Computed values

r2SCAN+U run on GdZn7Ni12O31F (Cm) finished: rigidity modulus = 45 GPa, elastic modulus (E) = 124 GPa
DFT-r2SCAN run on KCo4Si8 (P-3m1) finished: rigidity modulus = 32 GPa, elastic modulus (E) = 88 GPa
r2SCAN+U run on scheelite SrWO4 (I41/a) finished: rigidity modulus = 35 GPa, elastic modulus (E) = 91 GPa
r2SCAN+U run on Ac6Zn4O13 (Cm) finished: rigidity modulus = 49 GPa, elastic modulus (E) = 127 GPa
DFT-r2SCAN run on CsRh4Al2Si2 (P4/mmm) finished: rigidity modulus = 47 GPa, elastic modulus (E) = 114 GPa
DFT-r2SCAN run on Mn3GaC (Pm-3m) finished: rigidity modulus = 70 GPa, elastic modulus (E) = 174 GPa
DFT-r2SCAN run on eta-Hf4Ni2O finished: rigidity modulus = 85 GPa, elastic modulus (E) = 217 GPa
DFT-r2SCAN run on Na2Ti2As2O (I4/mmm) finished: rigidity modulus = 41 GPa, elastic modulus (E) = 102 GPa
DFT-r2SCAN run on Tl4BeAl4Si2S13 (I-4c2) finished: rigidity modulus = 13 GPa, elastic modulus (E) = 31 GPa
DFT-r2SCAN run on A15 Ta3Pt finished: rigidity modulus = 109 GPa, elastic modulus (E) = 283 GPa
DFT-r2SCAN run on InGaAs2 (P-42c) finished: rigidity modulus = 36 GPa, elastic modulus (E) = 92 GPa
r2SCAN+U run on Ba4Mo3O10 (I4/mmm) finished: rigidity modulus = 58 GPa, elastic modulus (E) = 152 GPa
DFT-r2SCAN run on Co2FeN3 (Imm2) finished: rigidity modulus = 73 GPa, elastic modulus (E) = 192 GPa
r2SCAN+rVV10 run on KH2S3 (P1) finished: rigidity modulus = 4 GPa, elastic modulus (E) = 12 GPa
DFT-r2SCAN run on GaRhSiO5 (Pnnm) finished: rigidity modulus = 65 GPa, elastic modulus (E) = 173 GPa
DFT-r2SCAN run on CoNi3 (P-3m1) finished: rigidity modulus = 105 GPa, elastic modulus (E) = 272 GPa
DFT-r2SCAN run on W5N8 (P63/mmc) finished: rigidity modulus = 128 GPa, elastic modulus (E) = 327 GPa
DFT-r2SCAN run on CaLa2O2 (I4/mmm) finished: rigidity modulus = 19 GPa, elastic modulus (E) = 48 GPa
DFT-r2SCAN run on La3NdSi4O5N6 (P213) finished: rigidity modulus = 56 GPa, elastic modulus (E) = 148 GPa
r2SCAN+rVV10 run on LuN (Fm-3m) finished: rigidity modulus = 159 GPa, elastic modulus (E) = 372 GPa
DFT-r2SCAN run on Hf3Zr5N8 (R-3m) finished: rigidity modulus = 161 GPa, elastic modulus (E) = 403 GPa
DFT-r2SCAN run on Ti7C6N (C2/m) finished: rigidity modulus = 208 GPa, elastic modulus (E) = 495 GPa
DFT-r2SCAN run on Rb8Al8O15(O2) (P1) finished: rigidity modulus = 37 GPa, elastic modulus (E) = 94 GPa
DFT-r2SCAN run on Sc6Zr2N7 (Fm-3m) finished: rigidity modulus = 152 GPa, elastic modulus (E) = 365 GPa